DFT results

Q: What does vdW-DF give for Ba3CaSr2Fe2O12 (P-4) (remark: doubtful)?
A: The density of states N(E) averaged over approximately E_F ± 0.4 eV is 0.491 states/eV per atom and the spin polarization around the Fermi energy is -58.19 %.

Q: What does PBEsol give for the (100) surface of NbFeNiGa (I-4m2) (5.8 Å film)?
A: The surface energy σ is 2.50 J/m².

Q: What does HSE06 give for neutral Va_Bi (site 1 of 3) in Bi5S7 (C2/m) (36-atom cell, Bi-rich) (remark: doubtful: it includes the strain energy of another functional's geometry)?
A: The formation energy E_f is -1.50 eV.

Task: estimate the r2SCAN+rVV10 result for a (100)-oriented surface of Sc5Fe (C2/m) (15.3 Å film).
Answer: work function Φ 3.18 eV

Q: What does HISS give for a (100)-oriented surface of Cu7Al3 (C2/m) (12.8 Å film)?
A: The density of states N(E) averaged over approximately E_F ± 0.2 eV is 0.257 states/eV per atom.

Q: What does PBEsol give for a neutral Mn-on-Ru antisite (next to 12 Mn, 1 Nb and 3 Ru) in NbMn8Ru3 (P3m1) (36-atom cell, from the pure elements)?
A: The formation energy E_f is 0.21 eV.

Task: estimate the r2SCAN+SOC result for Sn5BiSe6 (C2/m).
Answer: density of states N(E) averaged over approximately E_F ± 0.4 eV 0.243 states/eV per atom

Q: What does HSE03 give for the (11-20) surface of AuCu2InSn4 (P-3m1) (10.8 Å film)?
A: The work function Φ is 4.34 eV.

Q: What does r2SCAN give for neutral Va_Fe in Fe4Pt5Ni4 (P-1) (26-atom cell)?
A: The average outward movement of the atoms coordinating the defect site is -0.019 Å and the largest host-atom relaxation distance is 0.093 Å.

Task: estimate the r2SCAN+rVV10 result for a (10-11)-oriented surface of Ca4Ag2Ga (R-3m) (8.8 Å film).
Answer: surface energy σ 0.80 J/m²

Q: What does PBEsol give for neutral Mg_Y in MgY2ScC (P4/mmm) (40-atom cell)?
A: The density of states N(E) averaged over approximately E_F ± 0.4 eV is 0.895 states/eV per atom.

Task: estimate the HLE17 result for La_Ti in C11b Ti2Pd (25% La).
Answer: density of states N(E) averaged over approximately E_F ± 0.4 eV 1.314 states/eV per atom

Q: What does HSE06 give for a (100)-oriented surface of K2NiF4-type Ba2SnO4 (4.2 Å film)?
A: The computed lowest direct bandgap is 3.615 eV.

Task: estimate the r2SCAN+SOC result for the (11-20) surface of CuTiGe (P63mc) (8.1 Å film).
Answer: density of states N(E) averaged over approximately E_F ± 0.2 eV 0.682 states/eV per atom

Q: What does HSE06 give for ZnGa2Se4 (P-42m)?
A: The computed largest energy gap near the Fermi level is 2.178 eV and the computed occupied-unoccupied gap is 2.178 eV.
In experiments on ZnGa2Se4 (phase not stated), the band gap is 2.2 eV (298 K, approximate).

Task: estimate the r2SCAN result for Bi_Cr (site 2 of 2) in RbCrCl3 (C2/c) (1 in 8) (remark: not the ground state).
Answer: computed largest energy gap near the Fermi level 1.124 eV and computed occupied-unoccupied gap 1.124 eV